{"compound": "β-Si3N4", "space_group": "P63/m", "system": "interstitial Rh, charge -3, atom: Rh with 4 Si at 2.32 to 2.46 Å and 7 N at 2.60 to 2.94 Å, part of the defect", "method": "r²SCAN ΔSCF", "remark": "such values missed their lab check, which had only other elements; metastable, as the same atoms form a lower defect", "Rh 3d core-level binding energy shift relative to interstitial Rh in charge state -1 [eV]": 0.63, "Rh 3d initial-state CLS vs. Rh_i (q = -1) [eV]": 0.49, "core-hole screening contribution to the Rh 3d binding-energy shift with respect to the rhodium interstitial with charge -1 [eV]": 0.14}